crystal  functional  remark  thermochemical threshold at 0 K [eV]
gas-phase dissociative ionization e⁻ + BMe2Et → BMeEt + CH3⁺ + 2 e⁻  r2SCAN-D4//ωB97X-D3(BJ)  not checked against measurements  14.22